Simulation summary

Calculations on CrPt6Al (P4/mmm) with MACE-MPA-0 (machine-learned potential) yield a shear modulus (Hill average) of 90.81 GPa, a Young's modulus (Hill average) of 241.2 GPa, an elastic constant C11 of 320.5 GPa, an elastic constant C12 of 185.8 GPa, an elastic constant C13 of 191.6 GPa and an elastic constant C33 of 322.4 GPa.